Computed values

Q: What does PBE give for a neutral vacant S site (site 2 of 3) in ordered CdS0.6Se0.4 (#160) (30-atom cell, chemical potentials of the pure elements)?
A: The formation energy is 2.67 eV.

Q: What does PBE give for a neutral Pb-on-Se antisite in Pb2SSe (P4/nmm) (32-atom cell, from the pure elements)?
A: The formation energy is 2.87 eV.